{"compound": "monoclinic HfSe6TiV", "space_group": "Cm, no. 8", "system": "+1.5% uniaxial strain along [010]", "method": "r2SCAN+D3(BJ)", "DOS near EF (about ±0.2 eV) [states/eV per atom]": 0.372, "spin polarisation of the electronic states near the Fermi level [%]": 60.22, "maximum site-projected spin moment [μ_B]": 1.484, "energy relative to the unstrained structure [meV per atom]": 1.329, "uniaxial stress (tension positive) [GPa]": 1.358}
{"compound": "NiPtPd4Au2", "space_group": "I4/mmm", "method": "GGA-PBEsol", "average volume per atom [Å^3/atom]": 14.8}
{"compound": "Hf2FeCo6", "space_group": "C2/m", "system": "+3% biaxial strain in the (010) plane", "method": "GGA-PBEsol", "unit-cell parameter a [Å]": 4.774, "b [Å]": 7.816, "c-axis lattice parameter [Å]": 6.368, "density ρ [g/cm^3]": 11.15, "mean nearest-neighbour (NN) spacing [Å]": 2.428, "smallest first-neighbour distance of iron [Å]": 2.290}
{"compound": "orthorhombic Co2Si2Y", "space_group": "Fmmm, no. 69", "system": "on the lattice of UCo2Si2", "method": "PBEsol+DMFT", "calculated band gap [eV]": 0.00}
{"compound": "tetragonal CCo2LiRh", "space_group": "P4/mmm, no. 123", "method": "SevenNet-0 (machine-learned potential)", "bulk elastic modulus [GPa]": 151}
{"compound": "tetragonal Mo5Ta3", "space_group": "P4/mmm, no. 123", "method": "r2SCAN+SOC", "average volume per atom [Å^3/atom]": 16.4}
{"compound": "Ag5Cu2", "space_group": "I4/mmm", "method": "HSE", "calculated band gap [eV]": 0.00}
{"compound": "monoclinic Au3Co2Cu5Fe2", "space_group": "Cm, no. 8", "system": "-1% biaxial strain in the (001) plane", "method": "HSE", "calculated band gap [eV]": 0.00}
{"compound": "ZnSb2", "space_group": "P-3m1", "method": "HSE", "calculated band gap [eV]": 0.00}
{"compound": "tetragonal Ag4Co3Cu", "space_group": "P4/mmm, no. 123", "method": "r²SCAN", "heat of formation [eV atom⁻¹]": 0.35}
{"compound": "orthorhombic AlGaS2Se", "space_group": "Cmc2_1, no. 36", "method": "vdW-DF-cx", "calculated smallest direct gap [eV]": 2.439}
{"compound": "orthorhombic Co2Cu3Ni2Pt", "space_group": "Fmmm, no. 69", "method": "GGA-PBEsol", "bulk elastic modulus [GPa]": 208}